First-principles data

rhombohedral Na2TeI6 [R-3] was studied in G0W0 from r2SCAN (with r2SCAN's spin-orbit coupling added), where its calculated Eg^dir (G0W0+SOC) equals 2.80 eV and its calculated G0W0+SOC direct–fundamental gap difference equals 0.15 eV. orthorhombic RbBi3O4Cl2 [Amm2] was studied in G0W0 from r2SCAN (with r2SCAN's spin-orbit coupling added), where its calculated Eg^dir (G0W0+SOC) equals 3.81 eV and its calculated G0W0+SOC direct–fundamental gap difference equals 0.08 eV. orthorhombic Na2PdSe2 [Cmc21] was studied in G0W0 from r2SCAN (with r2SCAN's spin-orbit coupling added), where its calculated Eg^dir (G0W0+SOC) equals 2.20 eV and its calculated G0W0+SOC direct–fundamental gap difference equals 0.46 eV. Na2Te2O7 [Imma] was studied in G0W0 from r2SCAN (with r2SCAN's spin-orbit coupling added), where its calculated Eg^dir (G0W0+SOC) equals 3.48 eV and its calculated G0W0+SOC direct–fundamental gap difference equals 0.01 eV. Within G0W0 from r2SCAN (with r2SCAN's spin-orbit coupling added), trigonal cesium hexafluorostannate(IV) (Cs2SnF6) [P-3m1] is found to have a calculated Eg^dir (G0W0+SOC) of 10.26 eV and a calculated G0W0+SOC direct–fundamental gap difference of 0.02 eV. Within G0W0 from r2SCAN (with r2SCAN's spin-orbit coupling added), rhombohedral SrPbLu2O6 [R3] is found to have a calculated Eg^dir (G0W0+SOC) of 3.95 eV and a calculated G0W0+SOC direct–fundamental gap difference of 0.16 eV. Within G0W0 from r2SCAN (with r2SCAN's spin-orbit coupling added), LuOF [P21/c] is found to have a calculated Eg^dir (G0W0+SOC) of 7.35 eV and a calculated G0W0+SOC direct–fundamental gap difference of 0.07 eV. Within G0W0 from r2SCAN (with r2SCAN's spin-orbit coupling added), ZnAl2Te4 [I-4] is found to have a calculated Eg^dir (G0W0+SOC) of 2.77 eV and a calculated G0W0+SOC direct–fundamental gap difference of 0.09 eV. monoclinic palladium dichloride (PdCl2) [C2/m] was studied in G0W0 from r2SCAN (with r2SCAN's spin-orbit coupling added), where its calculated Eg^dir (G0W0+SOC) equals 2.81 eV and its calculated G0W0+SOC direct–fundamental gap difference equals 0.27 eV. Within G0W0 from r2SCAN (with r2SCAN's spin-orbit coupling added), monoclinic Rb2MgHfO4 [P2/m] is found to have a calculated Eg^dir (G0W0+SOC) of 5.71 eV and a calculated G0W0+SOC direct–fundamental gap difference of 0.07 eV. Within G0W0 from r2SCAN (with r2SCAN's spin-orbit coupling added), monoclinic BiMgO2Cl [P21/m] is found to have a calculated Eg^dir (G0W0+SOC) of 5.59 eV and a calculated G0W0+SOC direct–fundamental gap difference of 0.24 eV. monoclinic RhTeI [C2/m] was studied in G0W0 from r2SCAN (with r2SCAN's spin-orbit coupling added), where its calculated Eg^dir (G0W0+SOC) equals 1.27 eV and its calculated G0W0+SOC direct–fundamental gap difference equals 0.25 eV. orthorhombic BaAlO(BO3) [Pnma] was studied in G0W0 from r2SCAN (with r2SCAN's spin-orbit coupling added), where its calculated Eg^dir (G0W0+SOC) equals 6.71 eV and its calculated G0W0+SOC direct–fundamental gap difference equals 0.00 eV. OsSbS [P21/c] was studied in G0W0 from r2SCAN (with r2SCAN's spin-orbit coupling added), where its calculated Eg^dir (G0W0+SOC) equals 1.59 eV and its calculated G0W0+SOC direct–fundamental gap difference equals 0.09 eV. witherite (BaCO3) [Pnma] was studied in G0W0 from r2SCAN (with r2SCAN's spin-orbit coupling added), where its calculated Eg^dir (G0W0+SOC) equals 7.77 eV and its calculated G0W0+SOC direct–fundamental gap difference equals 0.00 eV. tetragonal potassium tetrafluoroaurate(III) (KAuF4) [I4/mcm] was studied in G0W0 from r2SCAN (with r2SCAN's spin-orbit coupling added), where its calculated Eg^dir (G0W0+SOC) equals 6.83 eV and its calculated G0W0+SOC direct–fundamental gap difference equals 0.00 eV.